Calculated properties

bare Ru(0001), surface Ru atom (bonded to 9 Ru, and to 2 O of the adsorbate; 0.1 Å above the adsorbate-free surface's top heavy atom) beside the adsorbed product of the step RuO4 → RuO3* + O*, coverage 0.99 per nm² | r2SCAN on r2SCAN+rVV10 geometries (remark: the product may have lower forms) | Bader charge of Ru (ground state): 0.40 e | Bader charge of Ru (with the core hole, counting its charge): 0.08 e
RuAl(110) (clean surface), surface Ru atom (bonded to 6 Al and 4 Ru, and to F of the adsorbate; level with the adsorbate-free surface's top heavy atom) beside reacted XeF2 (split into Xe (on Ru), F (on Al) and F (on Al and Ru)), at a coverage of 1.00/nm² | r2SCAN on r2SCAN+rVV10 geometries (remark: other products may be lower) | Bader charge of Ru (ground state): -1.50 e | Bader charge of Ru (with the core hole, counting its charge): -1.37 e